Simulation summary

Co$_{2}$GaAl in No. 123
functional: DFT (PBE)
density of states within about 0.2 eV of the Fermi energy: 0.530 states/eV per atom
average Fermi velocity: 2.517 10⁵ m/s

WC-type vanadium(III) nitride, C$_{N}$ defect, 5.56% C
functional: DFT (PBEsol)
remark: doubtful
density of states within about 0.4 eV of the Fermi energy: 0.278 states/eV per atom

Bi$_{3}$SbTe$_{6}$ in No. 8, 2D form, 2 layers
functional: r2SCAN+rVV10
remark: doubtful
ionisation energy: 5.08 eV

WGe$_{2}$ (tungsten digermanide) in No. 139, (110) slab, 14.0 Å film
functional: DFT (PBEsol)
surface energy γ: 1.96 J/m2

YIrCoSi$_{2}$ in No. 119
functional: DFT (PBEsol)
computed electronic band gap: 0.00 eV

CsRb$_{3}$Au$_{4}$ in No. 123
functional: AM05
elastic constant C$_{13}$: 7.05 GPa
elastic constant C$_{33}$: 20.73 GPa
elastic constant C$_{44}$: 7.65 GPa
Poisson's ratio ν$_{H}$ in the Hill approximation: 0.238

Si$_{2}$C (disilicon carbide) in No. 20, (010) slab, 3.7 Å film
functional: non-SCC DFTB (tight binding)
remark: doubtful
surface energy γ: 0.58 J/m2

MgAg3, (100) film, about 8 Å thick, with Ca for the outermost Mg
functional: DFT-LDA
electron work function: 3.70 eV